First-principles data

crystal & space group & case & functional & remark & result \\
\hline
BiAsSeTe2 & R3m & two-dimensional crystal, 1 layer & HSE06@PBE & doubtful & E_vac − E_VBM 5.41 eV \\
Ru3Ga & P63/mmc & - & GGA-PBE & - & unit-cell edge length a 5.450 angstrom; lattice constant c 4.358 angstrom; ρ 11.05 g/cm³; nearest-neighbor distance averaged over all atoms 2.671 angstrom; separation of the closest pair of atoms 2.671 angstrom \\
Sn3Ge2Si & P3m1 & - & GGA-PBEsol & - & density of states within about 0.4 eV of the Fermi energy 0.060 states/eV per atom \\
SnGeSeTe & R3m & (010) surface plane, 4.2 Å film & optB88-vdW & - & E_vac − E_VBM 4.89 eV \\
MoSSe & P-6m2 & neutral antisite Mo on the Se sublattice, 24-atom cell & rev-vdW-DF2 & doubtful & total spin moment per cell 2.002 Bohr magnetons; max. atomic spin moment ms 1.482 Bohr magnetons \\
HZO & Cmmm & neutral vacancy on the Zr sublattice, 24-atom cell & GGA-PBEsol & - & average nearest-neighbor outward relaxation at the defect site 0.159 angstrom; largest displacement magnitude among host-lattice atoms 0.164 angstrom \\
palladium ditelluride & Pa-3 & substitutional Br on the Te site, 12.5% Br & GGA-PBE & - & theoretical E_LUMO − E_HOMO 0.000 eV \\
TiAu4 & I4/m & (001) surface plane, 7.9 Å film & PET-OMat-S (machine-learned potential) & - & surface energy σ 1.35 J m-2 \\